Si, Sb–Au complex (Sb_Si–Au_Si), M_tot = 2 μ_B at q = 0, M_tot = 1 μ_B at q = -1 by HISS (remark: the spin is unsure) -> configuration coordinate displacement ΔQ for the 0/-1 transition 2.66 amu^½ Å, maximum ionic displacement between the 0 and -1 charge states 0.14 angstrom
baddeleyite-type HfO2, Au at the Hf position (Au_Hf), M_tot = 1 μ_B at q = 0, M_tot = 0 μ_B at q = -1 by DD-r2SCAN (remark: one charge is never the lowest (negative U)) -> configuration coordinate displacement ΔQ for the 0/-1 transition 3.50 amu^½ Å, maximum ionic displacement between the 0 and -1 charge states 0.20 angstrom